Simulation summary

K4InGa3S8 in P1 was studied in DFT-r2SCAN, where its heat of formation equals -1.16 eV/atom.

a MgNbCo<sub>2</sub>(110) slab in Fm-3m (6.3 Å slab) was studied in DFT-PBEsol, where its surface energy σ equals 2.06 J/m².

Within DFT-PBEsol, a neutral V<sub>Ga</sub> center (site 1 of 2) in InGa<sub>3</sub>N<sub>2</sub>As<sub>2</sub> in Cmm2 (32-atom supercell) is found to have a N(E) within ~0.4 eV of E<sub>F</sub> of 0.158 states/eV per atom.

TaPtIn in F-43m was studied in DFT-HSE06, where its calculated band-gap energy equals 1.48 eV.